[rev-vdW-DF2] reaction MoCp(CO)2(NO)(g) + 1/2 CH3CH(CH3)OH(g) → Mo(s) + 1/2 CpH(g) + 1/2 CH3C(CH3)O(g) + 5/8 CH2CHCCH(g) + 3/2 CO2(g) + 1/2 HCN(g) + 1/4 N2(g) (remark: this method missed its lab check, putting depositions too far uphill): reaction energy from total electronic energies = 0.91 eV, reaction free energy at 200 °C with each gas at 1 bar = -0.95 eV, reaction free energy at 300 °C with each gas at 1 bar = -1.31 eV, reaction free energy at 400 °C with each gas at 1 bar = -1.66 eV
[optB88-vdW//rev-vdW-DF2] reaction Ti(CH3CH(CH3)O)4(g) + 2 SiHCl3(g) → TiSi2(s) + 4 CH3C(CH3)O(g) + 6 HCl(g) (remark: this method missed its lab check, putting depositions too far uphill): reaction energy from total electronic energies = 10.75 eV, reaction free energy at 200 °C with each gas at 1 bar = 4.96 eV, reaction free energy at 300 °C with each gas at 1 bar = 3.91 eV, reaction free energy at 400 °C with each gas at 1 bar = 2.86 eV
[r2SCAN+rVV10//rev-vdW-DF2] reaction 5 Ti(CH3)Cl3(g) + 54 SiH2I2(g) → Ti5Si3(s) + 36 SiHI3(g) + 15 SiH3Cl(g) + 11 H2(g) + 5 CH4(g) (remark: this method missed its lab check, putting depositions too far uphill): reaction energy from total electronic energies = -3.11 eV, reaction free energy at 200 °C with each gas at 1 bar = -4.60 eV, reaction free energy at 300 °C with each gas at 1 bar = -4.94 eV, reaction free energy at 400 °C with each gas at 1 bar = -5.35 eV
[optB88-vdW//rev-vdW-DF2] reaction CoCp(CO)2(g) + 2 SiH2Cl2(g) → CoSi2(s) + 5/2 C2H2(g) + 2 CO(g) + 4 HCl(g) (remark: this method missed its lab check, putting depositions too far uphill): reaction energy from total electronic energies = 8.59 eV, reaction free energy at 200 °C with each gas at 1 bar = 4.48 eV, reaction free energy at 300 °C with each gas at 1 bar = 3.71 eV, reaction free energy at 400 °C with each gas at 1 bar = 2.93 eV
[RPBE//rev-vdW-DF2] reaction Co(acac)2(g) → Co(s) + 9/2 C(s) + 2 CO2(g) + 7/2 CH4(g), acac: acetylacetonate (remark: this method missed its lab check, putting depositions too far uphill): reaction energy from total electronic energies = -3.25 eV, reaction free energy at 200 °C with each gas at 1 bar = -6.33 eV, reaction free energy at 300 °C with each gas at 1 bar = -6.91 eV, reaction free energy at 400 °C with each gas at 1 bar = -7.47 eV
[RPBE//rev-vdW-DF2] the reaction Ni(CH2CHCH2)Cp(g) + 2 Al(CH3)3(g) → NiAl(s) + 1/8 Al(CH3)2Cp(g) + 7/8 Al(CH2CHCH2)(CH3)2(g) + CpH(g) + 15/8 C2H4(g) + 7/4 H2(g) (remark: this method missed its lab check, putting depositions too far uphill): reaction energy from total electronic energies = 0.32 eV, reaction free energy at 200 °C with each gas at 1 bar = -1.22 eV, reaction free energy at 300 °C with each gas at 1 bar = -1.48 eV, reaction free energy at 400 °C with each gas at 1 bar = -1.75 eV
[r2SCAN+rVV10//rev-vdW-DF2] reaction Ir(hfac)(CO)2(g) + O2(g) → Ir(s) + CF3CHO(g) + 3/2 CF2O(g) + 7/2 CO(g), hfac: hexafluoroacetylacetonate (remark: this method missed its lab check, putting depositions too far uphill): reaction energy from total electronic energies = -0.07 eV, reaction free energy at 200 °C with each gas at 1 bar = -3.55 eV, reaction free energy at 300 °C with each gas at 1 bar = -4.21 eV, reaction free energy at 400 °C with each gas at 1 bar = -4.87 eV
[r2SCAN+rVV10//rev-vdW-DF2] reaction Cu(hfac)(vtms)(g) + 4 O2(g) + 5/3 NH3(g) → Cu(s) + vtms(g) + 5 CO2(g) + 5/6 N2(g) + 6 HF(g), hfac: hexafluoroacetylacetonate, vtms: vinyltrimethylsilane, SiC5H12 (remark: this method missed its lab check, putting depositions too far uphill): reaction energy from total electronic energies = -17.15 eV, reaction free energy at 200 °C with each gas at 1 bar = -21.67 eV, reaction free energy at 300 °C with each gas at 1 bar = -22.56 eV, reaction free energy at 400 °C with each gas at 1 bar = -23.45 eV
[r2SCAN+rVV10//rev-vdW-DF2] reaction 5 Ni(dmap)2(g) + 3 AlI3(g) → Ni5Al3(s) + 5 Hdmap(g) + 5 CH3N(CH3)CH2C(CH3)O(g) + 9/2 I2(g), Hdmap: 1-dimethylamino-2-propanol, dmap: 1-dimethylamino-2-propoxide (remark: this method missed its lab check, putting depositions too far uphill): reaction energy from total electronic energies = 6.37 eV, reaction free energy at 200 °C with each gas at 1 bar = -0.53 eV, reaction free energy at 300 °C with each gas at 1 bar = -1.88 eV, reaction free energy at 400 °C with each gas at 1 bar = -3.20 eV
[optB88-vdW//rev-vdW-DF2] the reaction Ni(dmap)2(g) + 3 SiH2I2(g) → NiSi(s) + 2 SiI3OCH(CH2N(CH3)2)(CH3)(g) + 3 H2(g), dmap: 1-dimethylamino-2-propoxide (remark: this method missed its lab check, putting depositions too far uphill): reaction energy from total electronic energies = -3.58 eV, reaction free energy at 200 °C with each gas at 1 bar = -3.98 eV, reaction free energy at 300 °C with each gas at 1 bar = -4.05 eV, reaction free energy at 400 °C with each gas at 1 bar = -4.13 eV
[RPBE//rev-vdW-DF2] reaction Ni(iPr-dad)2(g) + 12 H2O2(g) → Ni(s) + 12 CO2(g) + 4 HCN(g) + 26 H2(g), iPr-dad: 1,4-diisopropyl-1,4-diazabutadiene (remark: this method missed its lab check, putting depositions too far uphill): reaction energy from total electronic energies = -24.37 eV, reaction free energy at 200 °C with each gas at 1 bar = -47.32 eV, reaction free energy at 300 °C with each gas at 1 bar = -50.97 eV, reaction free energy at 400 °C with each gas at 1 bar = -54.66 eV
[rev-vdW-DF2] Pt(CH3)2(CO)2(gas) + O2(gas) → Pt(solid) + 4 CO(gas) + 3 H2(gas) (remark: this method missed its lab check, putting depositions too far uphill): reaction energy from total electronic energies = -0.13 eV, reaction free energy at 200 °C with each gas at 1 bar = -3.85 eV, reaction free energy at 300 °C with each gas at 1 bar = -4.48 eV, reaction free energy at 400 °C with each gas at 1 bar = -5.11 eV
[rev-vdW-DF2] the reaction Ru(Me-amd)2(CO)2(g) → Ru(s) + 2 CH3CHNCH3(g) + CH2NH(g) + HCN(g) + 2 CO(g), Me-amd: N,N'-dimethylacetamidinate (remark: this method missed its lab check, putting depositions too far uphill): reaction energy from total electronic energies = 4.89 eV, reaction free energy at 200 °C with each gas at 1 bar = 0.81 eV, reaction free energy at 300 °C with each gas at 1 bar = 0.05 eV, reaction free energy at 400 °C with each gas at 1 bar = -0.70 eV